Simulation summary

VNbCSi in R3m was studied in DFT (PBEsol), where its heat of formation equals -0.47 eV/atom.

Experiment gives BiFeO3 (R3c) at ambient pressure a density of 8.4 g/cm³. Within DFT (PBEsol), BiFeO3 (BFO) in #160 (at 16 GPa) is found to have a lattice parameter a of 5.262 Å, a c-axis lattice parameter of 6.551 Å, a ρ_calc of 9.920 g/cc, an average nearest-neighbor distance of 1.952 Å, a minimum first-shell distance around O of 1.858 Å and a distance from O to its farthest first-shell neighbor of 1.889 Å.